DFT results

We ran HISS on H_i in low-density a-InGaZnO4 (ρ = 5.53 g/cm³) (simulation cell of 168 atoms, sample ID 4, Fermi level at the conduction band bottom, energies vs. ½H2) (remark: a learned potential made the glass; not checked against measurements; includes a lasting rearrangement of the glass) and found that its formation energy at the most stable site (charge -1, as a hydroxyl beside two trapped electrons) is -0.60 eV.